Q: What does r2SCAN+rVV10 give for CaGd2Te4 (C2/m)?
A: The net magnetization is 0.0 μB/atom.

Q: What does r2SCANh give for Bi4Ge3O12 (I-43d)?
A: The net magnetization is 0.0 μB/atom.